Calculations on orthorhombic K2MgNb2O4F6 (No. 42) with r2SCAN+rVV10 yield a volumetric mass density of 4.10 g/cc, an energy relative to the most stable decomposition products of 50 meV/atom and a cohesive energy E_c of 5.52 eV atom⁻¹.
With r2SCAN+rVV10, we obtain for tetragonal RaThSbS (No. 129) a volumetric mass density of 7.65 g/cc, an energy relative to the most stable decomposition products of 52 meV/atom, a cohesive energy E_c of 5.11 eV atom⁻¹ and a DOS at E_F of 0.36 per eV per atom.
Calculations on monoclinic Ni5O6 (No. 12) with r2SCAN+U yield a volumetric mass density of 6.12 g/cc and an energy relative to the most stable decomposition products of 55 meV/atom.
With r2SCAN, we obtain for orthorhombic RuOF2 (No. 65) a volumetric mass density of 3.38 g/cc, an energy relative to the most stable decomposition products of 34 meV/atom and a cohesive energy E_c of 4.35 eV atom⁻¹.
Calculations on orthorhombic Ir2Ga2Ge (No. 60) with r2SCAN yield a volumetric mass density of 12.79 g/cc, a cohesive energy E_c of 5.17 eV atom⁻¹ and a DOS at E_F of 0.07 per eV per atom.
With r2SCAN+U+rVV10, we obtain for hexagonal molybdic anhydride (No. 176) a volumetric mass density of 3.99 g/cc and an energy relative to the most stable decomposition products of 60 meV/atom. Measurements on MoO3 (orthorhombic layer structure, Pbnm, Pnma) find a density of 4.709 g/cm³ (298 K, from lattice parameters).
With r2SCAN, we obtain for cubic tricalcium tellurate (No. 206) a volumetric mass density of 4.09 g/cc, an energy relative to the most stable decomposition products of 97 meV/atom and a cohesive energy E_c of 5.08 eV atom⁻¹.
Calculations on monoclinic CuBS2 (No. 14) with r2SCAN+rVV10 yield a volumetric mass density of 3.34 g/cc, an energy relative to the most stable decomposition products of 125 meV/atom and a cohesive energy E_c of 4.49 eV atom⁻¹.